Zn3CdMgSe5 [No. 44] | r2SCAN | calculated VBM–CBM gap: 1.81 eV
WMoNb8 [No. 2] | HSE12s | calculated VBM–CBM gap: 0.00 eV
Sc2Se2Te [Immm], +0.5% biaxial strain in the (100) plane | TASK | calculated VBM–CBM gap: 1.48 eV
Al2IrRu3Ta2 [No. 99] | HSE06 | calculated VBM–CBM gap: 0.00 eV